Computed values

compound & case & functional & remark & thermochemical threshold energy at 0 K [eV] \\
\hline
formation of the WCl$_{4}$⁺/OH⁻ ion pair in electron collisions with free WCl$_{4}$(OH) molecules & - & CCSD(T)//ωB97X-D3(BJ) & not checked against measurements & 9.89 \\
formation of the HfCl$_{3}$⁺/OAc⁻ ion pair in electron collisions with free HfCl$_{3}$(OAc) molecules & - & CCSD(T)//ωB97X-D3(BJ) & not checked against measurements & 10.34 \\
gas-phase dissociative electron attachment e⁻ + Al(CH2tBu)Cl2 → Al(CH2tBu)Cl⁻ + Cl & - & CCSD(T)//ωB97X-D3(BJ) & not checked against measurements & 3.44 \\
dissociative electron capture by gaseous Fe(C$_{6}$H$_{6}$)(C$_{4}$H$_{6}$) to form the Fe(C$_{4}$H$_{6}$)⁻ anion and neutral C$_{6}$H$_{6}$ & ligand: butadiene & r²SCAN-D4//ωB97X-D3(BJ) & not checked against measurements; the double hybrid and the other functionals disagree; a ground state's spin is unsure & 1.82 \\
gas-phase ion-pair formation e⁻ + W(CO)4(thf) → W(CO)3(thf)⁻ + CO⁺ + e⁻ & thf: tetrahydrofuran & B2GP-PLYP-D3(BJ)//ωB97X-D3(BJ) & not checked against measurements & 15.08 \\
gas-phase dissociative electron attachment e⁻ + TaCl4(NHMe) → TaCl4 + NHMe⁻ & - & CCSD(T)//ωB97X-D3(BJ) & not checked against measurements & 3.09 \\
gas-phase process MoCl$_{5}$·THF + e⁻ → MoCl$_{5}$⁻ + THF⁺ + e⁻ & thf: tetrahydrofuran & ωB97M-V//ωB97X-D3(BJ) & not checked against measurements & 5.72 \\
the gas-phase dissociative ionization e⁻ + MgCp(tBu) → Mg(tBu) + Cp⁺ + 2 e⁻ & - & r²SCAN-D4//ωB97X-D3(BJ) & not checked against measurements & 11.59 \\
gas-phase dissociative electron attachment e⁻ + NbCl5(OMe2) → NbCl5⁻ + Me2O & - & PBE0-D3(BJ)//ωB97X-D3(BJ) & not checked against measurements & -2.46 \\
gas-phase dissociative ionization e⁻ + NbMe5 → NbMe4 + CH3⁺ + 2 e⁻ & - & CCSD(T)//ωB97X-D3(BJ) & not checked against measurements & 11.81 \\
gas-phase dissociative ionization e⁻ + BMe2(CH2Ph) → BMe2 + CH2Ph⁺ + 2 e⁻ & - & B2GP-PLYP-D3(BJ)//ωB97X-D3(BJ) & not checked against measurements & 10.97 \\
the gas-phase dissociative electron attachment e⁻ + Fe(CO)3(PH3) → Fe(CO)3⁻ + PH3 & - & CCSD(T)//ωB97X-D3(BJ) & not checked against measurements; some of this molecule's thresholds have a large triples correction; a ground state's spin is unsure; spin-contaminated & -0.37 \\
gas-phase dissociative electron attachment e⁻ + TiH(iPr)3 → TiH(iPr)2 + iPr⁻ & - & ωB97M-V//ωB97X-D3(BJ) & not checked against measurements & 2.55 \\
the gas-phase ion-pair formation e⁻ + SeMe(OSiMe3) → SeMe⁻ + OSiMe3⁺ (rearranged) + e⁻ & - & ωB97M-V//ωB97X-D3(BJ) & not checked against measurements & 7.05 \\
electron-induced cleavage of a free Cr(CO)$_{5}$(PH$_{3}$) molecule into neutral Cr(CO)$_{5}$, the PH$_{3}$⁺ fragment ion and 2 outgoing electrons & - & B2GP-PLYP-D3(BJ)//ωB97X-D3(BJ) & not checked against measurements & 11.59 \\
gas-phase ion-pair formation e⁻ + HNMe2 → NMe2⁺ (rearranged) + H⁻ + e⁻ & parent molecule: dimethylamine & B2GP-PLYP-D3(BJ)//ωB97X-D3(BJ) & not checked against measurements & 9.09 \\